Computed values

Q: What does MACE-MPA-0 (machine-learned potential) give for Cu2STe in I-42d (remark: without LO-TO splitting)?
A: The highest Γ-point phonon frequency is 279 cm⁻¹.

Q: What does PBEsol+D3(BJ) give for Li2Ga2Se3Te in C2 (remark: without LO-TO splitting)?
A: The highest Γ-point phonon frequency is 387 cm⁻¹.

Task: estimate the DFT-PBEsol result for URhGa5 in P4/mmm (uniaxial [100] strain of +2.4%, laterally clamped) (remark: without LO-TO splitting).
Answer: highest Γ-point phonon frequency 254 cm⁻¹

Task: estimate the DFT-PBEsol result for BaSrO2 in P-6m2 (uniaxial [11-20] strain of +2%, laterally clamped) (remark: without LO-TO splitting).
Answer: highest Γ-point phonon frequency 440 cm⁻¹

Task: estimate the SevenNet-0 (machine-learned potential) result for FeSn2 in Fddd (remark: without LO-TO splitting).
Answer: highest Γ-point phonon frequency 192 cm⁻¹

Task: estimate the DFT-PBEsol result for LuPo (lutetium polonide) in Fm-3m (remark: without LO-TO splitting).
Answer: highest Γ-point phonon frequency 124 cm⁻¹

Task: estimate the MACE-MPA-0+D3(BJ) (machine-learned potential) result for In8P7As in Fmm2 (remark: without LO-TO splitting).
Answer: highest Γ-point phonon frequency 330 cm⁻¹

Q: What does rVV10 give for WMo2TiSe8 in P3m1 (remark: without LO-TO splitting)?
A: The highest Γ-point phonon frequency is 323 cm⁻¹.

Q: What does SevenNet-0 (machine-learned potential) give for MnIr2Al4 in R-3m (remark: without LO-TO splitting)?
A: The highest Γ-point phonon frequency is 307 cm⁻¹.

Q: What does PET-OMat-S (machine-learned potential) give for Sc2MnIr2NiAl2 in P-4m2 (remark: without LO-TO splitting)?
A: The highest Γ-point phonon frequency is 314 cm⁻¹.

Q: What does MACE-MPA-0 (machine-learned potential) give for Sc2Zn5Hg in Amm2 (remark: without LO-TO splitting)?
A: The highest Γ-point phonon frequency is 191 cm⁻¹.

Task: estimate the MACE-MPA-0 (machine-learned potential) result for Sr12Ag2TlIn in Cmmm (remark: without LO-TO splitting).
Answer: highest Γ-point phonon frequency 107 cm⁻¹